| Compound | Symmetry | Functional | Remark | Energy of mixing from NbO and SbO in the Pm-3m structure [meV/atom] |
|---|---|---|---|---|
| tetragonal Nb$_5$SbO$_6$ | I4/mmm | GGA-PBEsol | doubtful: the cell and its end members may not have kept one structure | 63.85 |
| tetragonal NbSb$_2$O$_3$ | P4/mmm | r2SCAN+rVV10 | doubtful: the cell and its end members may not have kept one structure | 191.6 |